DFT results

[r²SCAN+SOC] (1 0 0)-oriented Ag₈Ge surface in I4/mmm, No. 139, film thickness 12.9 Å (remark: doubtful: it includes the strain energy of another functional's geometry): surface energy = 1.0 J/m²
[vdW-DF3-opt2] (0 1 0)-oriented PdAu₂Sn₄ surface in C2/m, No. 12, film thickness 8.3 Å (remark: doubtful: it includes the strain energy of another functional's geometry): surface energy = 0.9 J/m²